Calculated properties

We ran DFT (PBEsol) on tetragonal LiZnSbO4 (I-4, #82) and found that its C33 is 94.90 GPa, its C44 is 34.27 GPa and its ν_VRH is 0.351. When tetragonal Cu2HgSnTe4 (I-42m, #121) is calculated with hybrid DFT (HSE06), the calculated direct gap E_g,dir is 0.437 eV. We ran PET-MAD-S 1.6 (machine-learned potential) on Y3Sc2GaN6 (P4/mmm) and found that its bulk modulus K is 163 GPa. When tetragonal ordered CdS0.75Se0.25 (I4/mmm, #139) is calculated with DFT (PBEsol), the ΔH_f is -0.53 eV/atom. We ran AM05 on tetragonal ordered Sc0.5Al0.5N (P-4m2, #115) (+2% biaxial strain in (110), no Poisson relaxation) and found that its strain energy is 10.02 meV per atom and its direction-averaged in-plane stress σ_ip (positive for tension) is 6.654 GPa. When NiPt5Fe2 (I4/mmm) is calculated with DFT (r2SCAN), the D(E) averaged from about 0.2 eV below to about 0.2 eV above E_F is 0.642 states/eV per atom, the spin polarization P close to the Fermi level is -39.19 % and the largest atomic spin magnetic moment is 3.538 μ_B. When SiGe (P3m1) (+4.5% biaxial strain in the (0001) plane) is calculated with M05-2X, the calculated E_gap is 1.94 eV. Measurements on Si0.5Ge0.5 (alloy, amorphous) find an optical gap of 1.43 eV (film, hydrogenated a-Si,Ge:H, about 50 at.% Ge, magnetron sputtered, Tauc plot). We ran HSEsol on cubic NbCuCo4 (F-43m, #216) and found that its D(E) averaged from about 0.2 eV below to about 0.2 eV above E_F is 0.447 states/eV per atom, its spin polarization P close to the Fermi level is -26.30 % and its largest atomic spin magnetic moment is 2.009 μ_B. We ran rVV10 on trigonal In2GaTeSe2 (P3m1, #156) (ε_[11-20] = +0.8%, uniaxial) and found that its strain energy is 0.307 meV per atom and its uniaxial normal stress (compression negative) is 0.393 GPa. We ran DFT (PBEsol) on hexagonal MoSiB4 (P6/mmm, #191) and found that its C33 is 367.5 GPa, its C44 is 52.74 GPa, its direction-averaged Drude plasma frequency is 6.580 eV, its basal-plane Drude plasma energy ħω_p is 7.106 eV, its bare c-axis plasma frequency ω_p,c is 5.377 eV and its directionally averaged resistivity–mean free path product is 6.908 10⁻¹⁶ Ω m². When rhombohedral ordered Hg0.8Cd0.2Se0.2Te0.8 (R3m, #160) (shear strain of +2.4% between the [11-20] and [0001] directions) is calculated with Stillinger-Weber (force field), the strain energy is 0.846 meV per atom and the τ is 0.349 GPa. We ran WC on AgCaYF6 (P3) and found that its ΔH_f is -3.35 eV/atom. When orthorhombic MgHF (I2_12_12_1, #24) is calculated with DFT (r2SCAN), the V/N is 25.0 Å3/atom. When tetragonal YAsV2O8 (I-4m2, #119) is calculated with DFT (PBEsol), the lowest zone-center optical phonon frequency (negative if imaginary) is -202.8 cm-1, the average ε_∞ is 5.895, the n_∞ (orientational average) is 2.428 and the linear birefringence (e-ray index minus o-ray index) is 0.335. When monoclinic Ta5V (P2/m, #10) is calculated with DFT (PBEsol), the D(E) averaged from about 0.4 eV below to about 0.4 eV above E_F is 1.396 states/eV per atom. We ran SevenNet-0 (machine-learned potential) on YScCu2Ga2 (P-3m1) and found that its bulk modulus K is 81 GPa.